| formula | space group | theory | remark | result |
|---|---|---|---|---|
| Cd₃Zn₂S₃Se₂ | Cm | PBEsol | - | average electron effective mass 0.10 m_e |
| InAlN₂ | R3m | optB88-vdW | doubtful: it includes the strain energy of another functional's geometry | enthalpy of formation -0.73 eV/atom |
| Cs₂LiSbBr₆ | Amm2 | LDA | - | average electron effective mass 0.14 m_e |
| SnSi₇C₈ | P3m1 | HSE06@PBE | - | theoretical E_g (direct) 3.249 eV |